Compound; Case; Functional; Remark; Result
Ti-doped InAs (F-43m, 5.6×10²⁰ cm⁻³, 3.12% of In sites substituted); periodic array of neutral dopants, at the undoped r2SCAN+rVV10 lattice, site symmetry -42m, no spin-orbit coupling; TASK on r2SCAN geometries; "not checked against measurements; another form is close in energy, and other methods may prefer it"; "calculated average energy above Ev of the dopant-induced gap band in the majority-spin channel 0.58 eV; calculated E_min − E_VBM for the majority-spin impurity band in the gap 0.56 eV; calculated E_top − E_VBM of the majority-spin in-gap impurity band 0.63 eV; degree of filling of the spin-majority impurity band in the forbidden gap 100 %; dopant (Ti) contribution to the spin-majority defect band in the gap 79 %; total projected weight on Ti's neighbors of the in-gap impurity states in the majority spin channel 4 %"
AlN (space group P6_3mc) doped with 6.7×10²⁰ cm⁻³ of Se replacing 1.39% of the N atoms; periodic array of neutral dopants, at the undoped r2SCAN lattice, site symmetry m, no spin-orbit coupling; LAK on r2SCAN geometries; not checked against measurements; "calculated average energy above Ev of the dopant-induced gap band in the majority-spin channel 3.99 eV; calculated E_min − E_VBM for the majority-spin impurity band in the gap 3.90 eV; calculated E_top − E_VBM of the majority-spin in-gap impurity band 4.02 eV; degree of filling of the spin-majority impurity band in the forbidden gap 100 %; dopant (Se) contribution to the spin-majority defect band in the gap 0.0 %; total projected weight on Se's neighbors of the in-gap impurity states in the majority spin channel 23 %"
Si (Fd-3m) with Zn on 1.56% of the Si sites (7.7×10²⁰ cm⁻³); periodic array of neutral dopants, at the undoped r2SCAN lattice, no spin-orbit coupling; LAK on r2SCAN geometries; "not checked against measurements; its carriers are neither clearly free nor bound; the valence band edge is ill-defined"; "calculated average energy above Ev of the dopant-induced gap band in the majority-spin channel 0.05 eV; calculated E_min − E_VBM for the majority-spin impurity band in the gap -0.13 eV; calculated E_top − E_VBM of the majority-spin in-gap impurity band 0.28 eV; degree of filling of the spin-majority impurity band in the forbidden gap 57 %; dopant (Zn) contribution to the spin-majority defect band in the gap 13 %; total projected weight on Zn's neighbors of the in-gap impurity states in the majority spin channel 23 %"
rutile GeO₂ (P42/mnm) with Nb/(Nb+Ge) = 2.08% (7.5×10²⁰ cm⁻³); periodic array of neutral dopants, at the undoped r2SCAN lattice, no spin-orbit coupling; r2SCAN meta-GGA; not checked against measurements; "calculated average energy above Ev of the dopant-induced gap band in the majority-spin channel 2.38 eV; calculated E_min − E_VBM for the majority-spin impurity band in the gap 2.38 eV; calculated E_top − E_VBM of the majority-spin in-gap impurity band 2.39 eV; degree of filling of the spin-majority impurity band in the forbidden gap 99 %; dopant (Nb) contribution to the spin-majority defect band in the gap 79 %; total projected weight on Nb's neighbors of the in-gap impurity states in the majority spin channel 4 %"